DFT results

Task: estimate the r2SCAN+rVV10 result for C5H4Cl2N2O (Pna21).
Answer: shortest C–H bond length 1.08 Å, shortest C–N bond length 1.32 Å, shortest C–O bond length 1.35 Å and shortest C–Cl bond length 1.72 Å

Task: estimate the r2SCAN+U+rVV10 result for Ag1 I6 Tl1 V1 (C2).
Answer: magnitude of e²qQ/h at the V site 9.20 MHz and highest-frequency V NQR line 1.97 MHz

Task: estimate the r2SCAN+U result for I6 In1 Na2 Pu1 (R3).
Answer: per-atom electron population of the occupied I(5p) states 5.4 and occupied I 5p band center relative to the valence band maximum -1.89 eV

Q: What does DFT-r2SCAN give for Ag3 Al2 Ga1 (P21/m)?
A: The Fermi-level density of states is 0.25 per eV per atom.

Q: What does DFT-r2SCAN give for Au1 Ca2 Ge1 Si2 (Fmmm)?
A: The per-atom electron population of the occupied Au(5d) states is 9.7, the occupied Au 5d band center relative to the Fermi level is -5.65 eV, the per-atom electron population of the occupied Ge(4s) states is 1.4, the occupied Ge 4s band center relative to the Fermi level is -9.33 eV, the per-atom electron population of the occupied Ge(4p) states is 3.5 and the occupied Ge 4p band center relative to the Fermi level is -3.26 eV.

Q: What does r2SCAN+rVV10 give for Br8 Ga2 Np1 Pb1 (P2/m)?
A: The volume is 34.8 Å^3/atom.

Task: estimate the DFT-r2SCAN result for Cs2 F12 Mg1 Zn3 (R-3m).
Answer: cesium electric field gradient (V_zz) 0.15 ×10²¹ V/m², asymmetry parameter η of the Cs EFG tensor 0.00, magnitude of e²qQ/h at the Cs site 0.012 MHz, highest-frequency Cs NQR line 0.003 MHz, magnesium electric field gradient (V_zz) 0.34 ×10²¹ V/m² and asymmetry parameter η of the Mg EFG tensor 0.00

Q: What does r2SCAN+rVV10 give for Bi1 P1 Si1 (P3m1)?
A: The L* (CIELAB colour) is 65, the a* is -6, the CIE 1976 b* coordinate is -8 and the chroma C* is 10.